Simulation summary

Calculations on a pair made of a vacancy on the Ga sublattice and S at the N position in wurtzite gallium nitride (charge +1, spin 3/2, about C3v symmetry, nucleus: Ga with 4 N at 1.93 to 1.94 Å, 1.93 Å from the atom with the most spin, mean of 6 alike) with DD-PBE0 on HSE06 geometries (remark: the ground state is unsure) yield a ⁶⁹Ga nuclear quadrupole coupling eQV_zz/h of 9.26 MHz and a ∫(ρ↑ − ρ↓) dV over the atom's Voronoi cell of -0.005 electrons.

Calculations on Pd at the Ga position in monoclinic gallium oxide (charge -1, spin 1, on the Ga site with 6 O at a mean 2.00 Å, about Cs symmetry, nucleus: Ga with 4 O at 1.84 Å, 3.29 Å from the atom with the most spin) with r2SCAN on HSE06 geometries (remark: the sign means little, as η is near 1) yield a ⁶⁹Ga nuclear quadrupole coupling eQV_zz/h of -20.8 MHz.